First-principles data

[MACE-MPA-0 (machine-learned potential)] GeO8SiSn2 (space group No. 5), neutral Ge-on-Sn antisite defect, 24-atom host supercell, chemical potentials taken from the elemental phases: defect formation enthalpy ΔHf = -0.87 eV
[DFT (PBEsol)] PbS4Sn2Zn (space group No. 8), neutral Sn vacancy (3-fold site), 32-atom host supercell, chemical potentials taken from the elemental phases: defect formation enthalpy ΔHf = 1.79 eV
[r2SCAN-L] BiIn2SbTe4 (space group No. 10), neutral Te vacancy (next to 1 Bi, 3 In and 2 Sb), 32-atom host supercell, chemical potentials taken from the elemental phases (remark: doubtful: it includes the strain energy of another functional's geometry): defect formation enthalpy ΔHf = 0.82 eV
[DFT (PBEsol)] AsGe2Ni9 (space group No. 123), neutral As vacancy, 48-atom host supercell, chemical potentials taken from the elemental phases: defect formation enthalpy ΔHf = 2.45 eV
[HSE06 hybrid DFT] LiSr4Fe3O12 (space group Im-3m), neutral O vacancy (next to 1 Fe), 40-atom cell, from the pure elements (remark: doubtful: it includes the strain energy of another functional's geometry): defect formation enthalpy ΔHf = -1.81 eV
[r2SCAN+D3(BJ)] CdZn2SSe2 (space group I-4m2), neutral H interstitial, 30-atom cell, from the pure elements (remark: doubtful: it includes the strain energy of another functional's geometry): defect formation enthalpy ΔHf = 2.05 eV
[optB88-vdW] Cd3Te5Zn2 (space group No. 119), neutral Cd vacancy (site 1 of 2), 30-atom host supercell, chemical potentials taken from the elemental phases (remark: doubtful: it includes the strain energy of another functional's geometry): defect formation enthalpy ΔHf = 2.10 eV
[r2SCAN+SOC] Ba2Mg17 (space group R-3m), neutral Ba vacancy, 38-atom cell, Ba-rich (remark: doubtful: it includes the strain energy of another functional's geometry): defect formation enthalpy ΔHf = 2.90 eV
[HSE06 hybrid DFT] Fe4GaSc (space group No. 216), neutral Sc vacancy, 24-atom host supercell, chemical potentials taken from the elemental phases (remark: doubtful: it includes the strain energy of another functional's geometry): defect formation enthalpy ΔHf = 3.22 eV
[MACE-MPA-0 (machine-learned potential)] Al2Co4NiPt (space group No. 12), neutral Co-on-Al antisite defect, 32-atom host supercell, chemical potentials taken from the elemental phases: defect formation enthalpy ΔHf = 1.19 eV
[r2SCAN meta-GGA] La3CuN3 (space group P4/mmm), neutral N vacancy (next to 1 Cu), 28-atom cell, from the pure elements: defect formation enthalpy ΔHf = 3.03 eV
[DFT (PBEsol)] HgYb (space group No. 221), neutral Hg interstitial, supercell of 32 atoms, under ytterbium-rich conditions: defect formation enthalpy ΔHf = 3.41 eV
[HSE06 hybrid DFT] NiPt4Si3Sr2 (space group No. 115), neutral Si vacancy (4-fold site), 30-atom host supercell, chemical potentials taken from the elemental phases (remark: doubtful: it includes the strain energy of another functional's geometry): defect formation enthalpy ΔHf = 1.55 eV
[MACE-MPA-0 (machine-learned potential)] Mg2Sb2Zn (space group No. 156), neutral Zn vacancy, 45-atom host supercell, chemical potentials taken from the elemental phases: defect formation enthalpy ΔHf = 0.53 eV
[DFT (PBEsol)] Ca3Ni2Sb4Zn2 (space group No. 164), neutral Ni vacancy, 33-atom host supercell, chemical potentials taken from the elemental phases: defect formation enthalpy ΔHf = 0.33 eV
[HSE06 hybrid DFT] AlNb6Pt (space group No. 200), neutral Pt-on-Nb antisite defect, 32-atom host supercell, chemical potentials taken from the elemental phases (remark: doubtful: it includes the strain energy of another functional's geometry): defect formation enthalpy ΔHf = -1.20 eV
[r2SCAN meta-GGA] AuPt3Zn2 (space group No. 123), neutral Pt vacancy (next to 4 Au, 4 Pt and 4 Zn), 24-atom host supercell, chemical potentials taken from the elemental phases: defect formation enthalpy ΔHf = 0.80 eV
[r2SCAN meta-GGA] Ir4Ga3Al (space group P4/mmm), neutral Ir-on-Al antisite, 32-atom cell, from the pure elements: defect formation enthalpy ΔHf = 3.83 eV
[r2SCAN meta-GGA] Ga3Sb3Sc10 (space group No. 189), neutral Ga-on-Sb antisite defect, 32-atom host supercell, chemical potentials taken from the elemental phases: defect formation enthalpy ΔHf = 0.91 eV
[DFT-LDA] Cs4HClBr2 (space group P2/m), neutral Br-on-Cl antisite, 32-atom cell, from the pure elements (remark: doubtful: it includes the strain energy of another functional's geometry): defect formation enthalpy ΔHf = 0.06 eV
[DFT (PBEsol)] NbRh5Si (space group No. 123), neutral Si-on-Rh antisite defect (11-fold site), 28-atom host supercell, chemical potentials taken from the elemental phases: defect formation enthalpy ΔHf = -0.48 eV
[r2SCAN meta-GGA] CrTa3 (space group No. 123), neutral Ta vacancy (13-fold site), supercell of 32 atoms, under chromium-rich conditions: defect formation enthalpy ΔHf = 3.91 eV
[SevenNet-l3i5 (machine-learned potential)] RbK3Au2Sb2 (space group Pm), neutral Au vacancy, 32-atom cell, from the pure elements: defect formation enthalpy ΔHf = 1.00 eV
[MS-B86bl] SbScSr (space group No. 129), neutral Sr interstitial, 24-atom host supercell, chemical potentials taken from the elemental phases (remark: doubtful: it includes the strain energy of another functional's geometry): defect formation enthalpy ΔHf = 3.58 eV